r²SCAN+rVV10 shifted to the HSE06 gap predicts that CuSn(NH3)2(OH)6 (P-1) has a refractive index n at 41° from [100] (λ = 589 nm) of 1.62, a refractive index at 589 nm for light polarized at 31° to b of 1.67 and a refractive index n at 49° from [100] (λ = 589 nm) of 1.68.